- otherwise H-terminated Si(001)-(2×1), reaction GeH2* → Ge* + H2(g) (elimination from an adsorbed fragment; the group's H leaves with one of its own H atoms) bridging neighbouring atoms of two dimers in one row (Si and Si), 2.36 nm² supercell: RPBE//r2SCAN+rVV10 (remark: not checked against measurements) reaction energy with products at infinite separation 0.41 eV, reaction energy to the adsorbed products, before desorption 0.42 eV, desorption energy of the gaseous product -0.01 eV
- zinc-blende Si0.5Ge0.5, Cu incorporated on the Si sublattice, an ordered alloy, charge -2, spin 1/2, about Cs symmetry, nucleus: Ge with 4 Si at 2.40 to 2.41 Å, 3.99 Å from the atom with the most spin, mean of 2 alike: DFT-HSE06 (remark: the isotropic part lacks core polarization) principal HFCC A(⁷³Ge), smallest in magnitude -7.08 MHz, germanium-73 hyperfine tensor eigenvalue with the middle absolute value -7.30 MHz, ⁷³Ge A-tensor eigenvalue of largest magnitude -12.0 MHz
- hydroxylated β-Ga2O3(010) with a terminal-OH coverage of 5.8 per nm² and a bridging-OH coverage of 5.8 per nm², reaction O-H* + Zr(NMe2)4 → O-Zr(NMe2)3* + HNMe2 (first ligand exchange), 1.37 nm² supercell: ωB97M-V//r2SCAN+rVV10 (remark: r2SCAN+rVV10 missed its lab check on barriers; a barrierless path may exist; other bonds change too) forward barrier from the beginning of the reaction path 0.19 eV, TS energy vs. separated reactants -1.83 eV, reverse barrier from the adsorbed products 0.99 eV, overall kinetic barrier for reaction and desorption (largest cumulative climb between any state and a later one) 1.00 eV
- monoclinic P21/c HfO2 co-doped with Sc (6.25%) and Nb (6.25%) on the cation sublattice, σ = 0, single SQS configuration, Hf28Sc2Nb2O64: r2SCAN+rVV10 (remark: not checked against measurements) bulk modulus (Voigt–Reuss–Hill average) 188 GPa, Hill-averaged shear modulus 102 GPa
- amorphous Al2O3 surface with an OH density of 7.2 nm⁻², MoCl5 adsorbed on a full inhibitor layer of dichlorodimethylsilane (bound by SiMe2Cl2 + H* → SiC2H6Cl* + HCl; 3.6 per nm²), surface cell area 1.11 nm²: transition-state theory on HSE06-D3(BJ)//r2SCAN+rVV10 (remark: not checked against measurements; one patch of a glass that a learned potential made; the slab has a lower form; with estimated vibrations) 250 °C rate constant for desorption as the intact molecule, as log10(k/s⁻¹) 11.8, 400 °C rate constant for desorption as the intact molecule, as log10(k/s⁻¹) 12.9
- reaction Ru(PhEt)(chd)* → Ru(PhEt)* + chd* on Ru(0001) precovered with 1.3 PhEt per nm², 1.59 nm² cell, PhEt: ethylbenzene, chd: 1,3-cyclohexadiene: harmonic transition-state theory on RPBE//rev-vdW-DF2 (remark: the path may rise further; only an estimate, as no saddle converged; may be too fast, as any rise to the separated fragments isn't counted; the reactant is unbound in this method, so this means little) log10 of the forward rate coefficient in s⁻¹ at 200 °C -0.3, log10 of the forward rate coefficient in s⁻¹ at 300 °C 1.9, log10 of the forward rate coefficient in s⁻¹ at 400 °C 3.4
- polar o-phase (Pca21) Hf0.5Zr0.5O2 (101) film with 8 layers of metal ions and vacuum on both sides, polar axis c, Hf and Zr in alternate planes, at -1.5% biaxial strain, with 1 × (OH⁻ added on the positive face and H⁺ added on the negative face) per 36 Å² cell: r2SCAN on r2SCAN+rVV10 geometries (remark: not checked against measurements) specific surface energy (mean of both faces, relative to the equally strained crystal and free H2O at 0 K) 1.20 J/m2, energy relative to the bulk monoclinic (P21/c) phase without strain and free H2O at 0 K 414.1 meV per cation, energy of the corresponding bulk at the same strain with respect to unstrained monoclinic (P21/c) bulk 79.5 meV per cation
- β-Si3N4(0001) with 6.0 OH and 6.0 NH per nm², carrying the product of Ru(dmbd)(CO)3 → Ru(dmbd)(CO)2* + CO, H2 adsorbed, surface cell area 1.50 nm²: transition-state theory on rev-vdW-DF2//r2SCAN+rVV10 (remark: not checked against measurements; the slab has a lower form) 150 °C rate constant for desorption as the intact molecule, as log10(k/s⁻¹) 12.9, 250 °C rate constant for desorption as the intact molecule, as log10(k/s⁻¹) 12.8, 350 °C rate constant for desorption as the intact molecule, as log10(k/s⁻¹) 12.8, 450 °C rate constant for desorption as the intact molecule, as log10(k/s⁻¹) 12.8
- Σ33 (441)[1-10] symmetric tilt grain boundary in fcc Ag: LAK + Landauer transport (remark: the same calculation in r2SCAN missed its lab check; a lower structure may exist; may depend on the cell's size) RA 0.192 fΩ m², mean probability of electron backscattering at the interface 14.7 %, Landauer conductance per unit area 0.7677 ×10¹⁵ S/m²
- 4H-SiC (P63mc), B on Si's site, 4H polytype, hexagonal (h) Si site, charge -1, no free-carrier scattering, averaged over directions: r2SCAN + T-matrix and Boltzmann transport (remark: this method missed its lab check on dopants that give free carriers; the defect's scattering is probably a little low) critical defect density nc for a 10% loss of lattice thermal conductivity (LTC) at 300 K 5.6e+19 cm⁻³
- aqueous conversion of [ZrCl3(H2O)4]⁺ (pentagonal bipyramidal, singlet) to [ZrCl3(H2O)5]⁺ (dodecahedral, singlet), stoichiometry completed with H₂O(l): ωB97M-V/SMD//B3LYP-D4 with no outer waters (remark: not checked against measurements) standard Gibbs free energy change at 25 °C 7.3 kJ mol⁻¹
- solution-phase equilibrium [RuO2(OH)(H2O)2]⁺ ⇄ [RuO(OH)4] + H⁺ (solvent: water): ωB97M-V/SMD//B3LYP-D4 with 12 explicit outer waters (remark: this method missed its lab check; the method's mean absolute error on like measurements is 1.6 log units; a closed shell was kept, though an open one is lower; a structure keeps a stray imaginary mode) pK_a at 25 °C 0.5, ΔrG⦵(25 °C) 2.9 kJ mol⁻¹
- gaseous SnCl2(OH)2, name: dichlorodihydroxotin: ωB97X-D3(BJ) ZPVE 0.790 eV, lowest normal-mode frequency (harmonic) 86 1/cm, harmonic wavenumber of the highest-frequency mode 3886 1/cm
- reaction Ni(CH2CHCH2)(Cp)* + H* → Ni(CH2CHCH2)* + CpH* on Ni/Si-terminated NiSi(010) (axes b < a < c): optB88-vdW//rev-vdW-DF2 (remark: the same calculation in rev-vdW-DF2 missed its lab check; the path may rise further; only an estimate, as no saddle converged) E_act vs. separately adsorbed reactants 0.76 eV
- amorphous SiO2 with 4.1 OH per nm², reaction O-H* + WCl5 → O-WCl4* + HCl at a full inhibitor layer of bis(dimethylamino)dimethylsilane (bound by SiMe2(NMe2)2 + H* → SiC4H12N* + C2H7N; 2.1 per nm²), less one molecule per cell,, 1.45 nm² cell: r2SCAN+rVV10 (remark: one patch of a glass that a learned potential made; the reference layer relaxed to a lower form; the slab has a lower form) Bader charge on the reacting O atom in the transition state -1.41 e, Bader charge on the reacting H atom in the transition state 0.49 e, Bader charge on the reacting W atom in the transition state 2.36 e, Bader charge on the reacting Cl atom in the transition state -0.47 e
- a bilayer of α-In2Se3-type Ga2Se3 (fourfold side down) in AbBcA CbBaC stacking, sites lettered from the bottom, anions in capitals: r2SCAN+rVV10 d_int (distance between the layers' facing atomic planes) 3.278 Å, interlayer shear mode (SM) frequency for rigid layers 11.9 1/cm, layer-breathing mode (LBM) frequency for rigid layers 21.7 1/cm